phonons alone in PBEsol, with the spins held in order, at 300 K predicts that GdZnSi in No. 187 has a phonon-limited electron MFP at 300 K of 6.2 nm and an intrinsic (phonon-limited) resistivity ρ at 300 K of 31.76 μΩ-cm.

In experiments on YOF (R-3m), the density is 5.23 g/cm³ (rhombohedral, powder, X-ray density, X-ray diffraction). DFT-r2SCAN gives trigonal yttrium oxide fluoride a ρ of 5.23 g/cm³, an E_compound − E_competing phases of -28 meV atom⁻¹ and an atomization energy per atom of 6.82 eV atom⁻¹.

DFT-r2SCAN predicts that CaAsP2 in No. 2 has a ρ of 3.45 g/cm³, an E_compound − E_competing phases of 9 meV atom⁻¹ and an atomization energy per atom of 3.65 eV atom⁻¹.

PBE0 predicts that spinel CdFe2O4 in Fd-3m has a max. atomic moment of 4.06 Bohr magnetons, a magnetization of 0.00 T and an energy gain of the FM state over the most stable alternative spin configuration of -10 meV per magnetic atom.

Boltzmann equation in r²SCAN predicts that Pd2InO4 in I41/a (remark: without scattering by electrons; metallic, and in good metals electrons carry most of the heat; the lattice part leaves out scattering by electrons, so may be too high) has a κ_ph anisotropy ratio (max/min, 300 K, r2SCAN-BTE) of 1.56, a smallest eigenvalue of the κ_L tensor at 300 K (r2SCAN-BTE) of 4.82 W/mK, an orientation-averaged phonon thermal conductivity at 300 K from r²SCAN Boltzmann transport calculations of 6.60 W/mK and a direction-averaged κ_L (r2SCAN, 300 K, 20 nm grains) of 3.22 W/mK.

Boltzmann equation in r²SCAN+rVV10 predicts that AgMg2InTe4 in No. 121 has a relative coherence contribution to the lattice thermal conductivity at 300 K (BTE, r2SCAN) of 2.87 %, a κ_ph anisotropy ratio (max/min, 300 K, r2SCAN-BTE) of 1.07, a smallest eigenvalue of the κ_L tensor at 300 K (r2SCAN-BTE) of 2.37 W/mK, an average phonon linewidth-to-frequency ratio at 300 K from the Boltzmann transport equation with r2SCAN of 1.68 % and an average κ_lat (r2SCAN+vdW, 300 K) of 2.47 W/mK.

Meep, on r²SCAN+U with the gap of HSE06 predicts that CaCu2Sc2O6 in C2/m has a WGP extinction ratio at 193 nm of 21.7 dB and a transmittance of the wire-grid polariser at a wavelength of 193 nm of 31 %.

r²SCAN, from the optical spectrum gives La3BiTe2 in Cmmm a free-carrier plasma frequency ω_p of 3.82 eV.

r²SCAN, from the Fermi surface predicts that orthorhombic SrNbO3 has an average plasma frequency of 4.71 eV.

DFT-HSE06 predicts that Ag2CdSiSeS3 in No. 8 has a computed direct band gap of 2.04 eV.

Boltzmann equation in r²SCAN predicts that Sc3RhO in Cmcm has a relative coherence contribution to the lattice thermal conductivity at 300 K (BTE, r2SCAN) of 5.36 % and an average phonon linewidth-to-frequency ratio at 300 K from the Boltzmann transport equation with r2SCAN of 1.94 %.

r²SCAN+rVV10 predicts that antimony(III) sulfide in No. 14 has a κ_lat along the highest-conductivity axis (T = 300 K, r2SCAN+rVV10) of 3.1 W/mK.

DFT-r2SCAN gives the (10-12) face of GaZr3N2 in No. 194 a surface energy γ of 1.7 J/m^2.

DFT-r2SCAN gives W2MnB2 in No. 127 a B_0 of 313 GPa.

DFT-HSE06 gives CdSiN2 in No. 33 an a-axis lattice thermal conductivity at 300 K (BTE, HSE06) of 25.27 W/mK, a κ_ph,b (300 K, HSE06 BTE) of 28.07 W/mK, a lattice thermal cond. κ_latt ∥ c (T = 300 K, HSE06, Boltzmann eq.) of 30.16 W/mK, a phonon MFP at 50% of cumulative κ_L at 300 K from the HSE06 Boltzmann transport equation of 429.7 nm, a κ_L,avg (300 K, isotopically pure, BTE, HSE06) of 29.03 W/mK and a relative contribution of four-phonon processes to the scattering of heat-carrying modes at 300 K, from the Boltzmann transport equation with HSE06 of 4.9 %.

DFT-r2SCAN gives the (20-21) surface of Hf2ZnN in P63/mmc a surface energy γ of 1.8 J/m^2.

AMSET (on HSE06's bands) gives chalcopyrite-type CuPN2 a photodiode electron mobility μ_n of 675.3 cm2/V·s and a photodiode hole mobility μ_h of 35.6 cm2/V·s.

DD-RSH-CAM with spin-orbit coupling predicts that sulvanite-type Cu3NbTe4 has a computed difference between the lowest direct and fundamental band gaps (E_dir − E_g) in DD-RSH-CAM of 0.59 eV.

r²SCAN+rVV10 gives PS2 in No. 4 a phonon thermal conductivity κ_ph in the direction where it is highest, from the Boltzmann equation with r2SCAN at 300 K of 2.24 W/mK.

DFT-HSE06 gives CuHg2InS4 in No. 82 (temperature: 300) a lattice thermal cond. κ_latt ∥ c (T = 300 K, HSE06, Boltzmann eq.) of 1.64 W/mK.

r²SCAN+rVV10 predicts that the (130) face of Ag2HgSnTe2Se2 in No. 5 has a surface energy γ of 0.4 J/m^2.

DFT-r2SCAN predicts that SrMg2Pd in Cmcm has a ρ of 3.98 g/cm³, an E_compound − E_competing phases of -16 meV atom⁻¹, an atomization energy per atom of 2.78 eV atom⁻¹ and a total density of states (TDOS) at E_F of 0.60 per eV per atom.

DFT-HSE06 gives AgMgGaTe3 in No. 9 a computed direct band gap of 1.57 eV.

DFT-r2SCAN predicts that the (0001) face of CaGdO2 in No. 166 has a surface energy γ of 1.1 J/m^2.

r²SCAN+rVV10 gives Pt3Pb2Te2 in No. 59 a ρ of 12.22 g/cm³, an E_compound − E_competing phases of 51 meV atom⁻¹, an atomization energy per atom of 4.54 eV atom⁻¹ and a total density of states (TDOS) at E_F of 0.25 per eV per atom.

HSE06+D3 gives rhombohedral dysprosium oxide fluoride (remark: 4f moments left out) a net spin moment of 0.0 Bohr magnetons per atom.

r²SCAN, from the optical spectrum predicts that Co3Ga2Ge in No. 65 has a free-carrier plasma frequency ω_p of 5.59 eV.

phonons alone in r²SCAN, at 300 K predicts that Hf3GeN in Cmcm has an electron MFP at 300 K from r²SCAN of 5.6 nm.

AMSET, without screening, in r²SCAN with spin-orbit coupling gives RbSn in No. 142 (temperature: 600, carriers: holes, doping: 19) a p-type carrier mobility at 600 K computed with AMSET of 4 cm2/V·s, an AMSET-predicted Seebeck coefficient α at n_h = 10¹⁹ cm⁻³ and T = 600 K of 349 uV/K and a maximum p-type power factor at 600 K from AMSET of 1.1 μW/(cm K²).

DFT-r2SCAN gives NaCaYMoO6 in P21 a computed band gap of 3.0 eV.

DFT-PBEsol predicts that TaCo3Ga2 in No. 164 (wavelength: 555, thickness: 200) has a color coordinate b* of 2, a metric chroma (C*) of 3, a flat-surface solar absorptance of 46 %, a light transmittance τ_v of a layer of thickness 200 nm under daylight illumination of 0.00 %, a spectral width of the hyperbolic region of 0.00 eV and a variation of reflectance R with polarisation at 555 nm of 1 points.

DFT-HSE06 predicts that Sr4Zr3O10 in Pbca has a computed direct band gap of 5.39 eV, a ρ of 5.31 g/cm³ and an E_compound − E_competing phases of 3 meV atom⁻¹.